DFT results

[r²SCAN+rVV10] CaTe₂O₅ (Pbcn, no. 60): formation energy from the elements = -1.77 eV per atom
[r²SCAN+rVV10] TlCuO (Cmcm, no. 63): formation energy from the elements = -0.54 eV per atom